Calculated properties

With r²SCAN, we obtain for ScRhIrGa (F4̄3m, #216) a Bader partial charge averaged over Sc sites of 1.59 e, a Bader partial charge averaged over Rh sites of -0.76 e, a Bader partial charge averaged over Ir sites of -1.34 e and a Bader partial charge averaged over Ga sites of 0.51 e.

Calculations on LaAlSi (I-4m2) with r²SCAN yield a Bader partial charge averaged over La sites of 1.34 e and a Bader partial charge averaged over Si sites of -1.73 e.

Calculations on Eu₂W₃O₁₂ (C2/c, #15) with r²SCAN yield a Bader partial charge averaged over Eu sites of 2.24 e, a Bader partial charge averaged over W sites of 3.03 e and a Bader partial charge averaged over O sites of -1.13 e.

Calculations on NiPd₃Te₈ (C2/m, #12) with r2SCAN+rVV10 yield a Bader partial charge averaged over Ni sites of 0.10 e, a Bader partial charge averaged over Pd sites of -0.17 e and a Bader partial charge averaged over Te sites of 0.05 e.

Calculations on TiV₂W (F4̄3m, #216) with r²SCAN yield a Bader partial charge averaged over Ti sites of 1.05 e, a Bader partial charge averaged over V sites of 0.41 e and a Bader partial charge averaged over W sites of -1.86 e.

Calculations on Ti2V (P21/m) with r²SCAN yield a Bader partial charge averaged over Ti sites of 0.46 e and a Bader partial charge averaged over V sites of -0.91 e.

Calculations on Rb₂TlInF₆ (Fm3̄m, #225) with r²SCAN yield a Bader partial charge averaged over Rb sites of 0.92 e, a Bader partial charge averaged over Tl sites of 0.89 e, a Bader partial charge averaged over In sites of 2.16 e and a Bader partial charge averaged over F sites of -0.82 e.

Calculations on TaNb₃V (C2/m, #12) with r²SCAN yield a Bader partial charge averaged over Ta sites of -0.14 e, a Bader partial charge averaged over Nb sites of -0.02 e and a Bader partial charge averaged over V sites of 0.19 e.

With r2SCAN+U, we obtain for HgZnNi2F8 (Cmmm) a Bader partial charge averaged over Hg sites of 1.36 e, a Bader partial charge averaged over Zn sites of 1.54 e, a Bader partial charge averaged over Ni sites of 1.51 e and a Bader partial charge averaged over F sites of -0.74 e.

With r²SCAN, we obtain for beta-MoNi₄ a Bader partial charge averaged over Mo sites of 0.78 e and a Bader partial charge averaged over Ni sites of -0.20 e.

With r²SCAN, we obtain for NiSn₆Bi (C2/m, #12) a Bader partial charge averaged over Ni sites of -0.59 e, a Bader partial charge averaged over Sn sites of 0.14 e and a Bader partial charge averaged over Bi sites of -0.22 e.

With r²SCAN, we obtain for SrPtAl₁₁ (C2/m, #12) a Bader partial charge averaged over Sr sites of 1.27 e, a Bader partial charge averaged over Pt sites of -3.90 e and a Bader partial charge averaged over Al sites of 0.24 e.

With r²SCAN, we obtain for HfCoSi₂ (Immm, #71) a Bader partial charge averaged over Hf sites of 1.49 e, a Bader partial charge averaged over Co sites of -0.59 e and a Bader partial charge averaged over Si sites of -0.45 e.

With r²SCAN, we obtain for Ba₂AlTaO₆ (R3̄m, #166) a Bader partial charge averaged over Ba sites of 1.60 e, a Bader partial charge averaged over Al sites of 2.58 e, a Bader partial charge averaged over Ta sites of 2.92 e and a Bader partial charge averaged over O sites of -1.45 e.

With r²SCAN, we obtain for Heusler Ni2MnGe (Fm-3m) a Bader partial charge averaged over Ni sites of -0.31 e, a Bader partial charge averaged over Mn sites of 0.72 e and a Bader partial charge averaged over Ge sites of -0.11 e.

With r²SCAN, we obtain for Ce₄PaO₁₀ (I4/mmm, #139) a Bader partial charge averaged over Ce sites of 2.36 e, a Bader partial charge averaged over Pa sites of 2.97 e and a Bader partial charge averaged over O sites of -1.24 e.

With r2SCAN+rVV10, we obtain for TlInI₂ (Amm2, #38) a Bader partial charge averaged over Tl sites of 0.57 e, a Bader partial charge averaged over In sites of 0.61 e and a Bader partial charge averaged over I sites of -0.59 e.

Calculations on Rb₃Ni₂Cl₈ (C2, #5) with r2SCAN+U+rVV10 yield a Bader partial charge averaged over Rb sites of 0.88 e, a Bader partial charge averaged over Ni sites of 1.19 e and a Bader partial charge averaged over Cl sites of -0.63 e.

With r2SCAN+rVV10, we obtain for CaAg₂SiTe₄ (I222, #23) a Bader partial charge averaged over Ag sites of 0.16 e, a Bader partial charge averaged over Ca sites of 1.52 e, a Bader partial charge averaged over Si sites of 0.87 e and a Bader partial charge averaged over Te sites of -0.68 e.

Calculations on AgZn₆Al₂ (C2/m, #12) with r²SCAN yield a Bader partial charge averaged over Ag sites of -1.07 e, a Bader partial charge averaged over Zn sites of -0.19 e and a Bader partial charge averaged over Al sites of 1.10 e.

With r²SCAN, we obtain for Ni8In2As (P4/mmm) a Bader partial charge averaged over Ni sites of -0.10 e, a Bader partial charge averaged over In sites of 0.53 e and a Bader partial charge averaged over As sites of -0.24 e.

Calculations on Nb₂Zn₃Al (R3̄m, #166) with r²SCAN yield a Bader partial charge averaged over Nb sites of 0.58 e, a Bader partial charge averaged over Zn sites of -0.69 e and a Bader partial charge averaged over Al sites of 0.90 e.

With r²SCAN, we obtain for MgTa2O6 (Pmn21) a Bader partial charge averaged over Mg sites of 1.77 e, a Bader partial charge averaged over Ta sites of 3.06 e and a Bader partial charge averaged over O sites of -1.31 e.

With r²SCAN, we obtain for AgSc(CO3)2 (C2/c) a Bader partial charge averaged over Ag sites of 0.73 e, a Bader partial charge averaged over Sc sites of 2.21 e, a Bader partial charge averaged over C sites of 2.38 e and a Bader partial charge averaged over O sites of -1.28 e.

Calculations on C₂₂H₁₈O₈ (P1̄, #2) with r2SCAN+rVV10 yield a Bader partial charge averaged over C sites of 0.23 e, a Bader partial charge averaged over H sites of 0.27 e and a Bader partial charge averaged over O sites of -1.23 e.

With r2SCAN+rVV10, we obtain for C₁₂H₁₆N₂NiO₈ (P1̄, #2) a Bader partial charge averaged over N sites of -1.32 e, a Bader partial charge averaged over H sites of 0.37 e, a Bader partial charge averaged over Ni sites of 1.34 e, a Bader partial charge averaged over C sites of 0.46 e and a Bader partial charge averaged over O sites of -1.26 e.

With r2SCAN+rVV10, we obtain for SmTe₂ (P4/nmm, #129) a Bader partial charge averaged over Sm sites of 1.73 e and a Bader partial charge averaged over Te sites of -0.86 e.

With r²SCAN, we obtain for NaMnP (P4/nmm, #129) a Bader partial charge averaged over Na sites of 0.82 e, a Bader partial charge averaged over Mn sites of 0.80 e and a Bader partial charge averaged over P sites of -1.62 e.

With r²SCAN, we obtain for SrCuIn (C2/m, #12) a Bader partial charge averaged over Sr sites of 1.33 e, a Bader partial charge averaged over Cu sites of -0.75 e and a Bader partial charge averaged over In sites of -0.57 e.

Calculations on Sc₆InAl₃ (P2₁/m, #11) with r²SCAN yield a Bader partial charge averaged over Sc sites of 1.21 e, a Bader partial charge averaged over In sites of -1.88 e and a Bader partial charge averaged over Al sites of -1.80 e.

Calculations on BaCuIrO₅ (C2/c, #15) with r2SCAN+U yield a Bader partial charge averaged over Ba sites of 1.64 e, a Bader partial charge averaged over Cu sites of 1.16 e, a Bader partial charge averaged over Ir sites of 2.29 e and a Bader partial charge averaged over O sites of -1.02 e.

With r²SCAN, we obtain for ZrPt₂Ag (I4/mmm, #139) a Bader partial charge averaged over Zr sites of 1.87 e, a Bader partial charge averaged over Pt sites of -0.88 e and a Bader partial charge averaged over Ag sites of -0.11 e.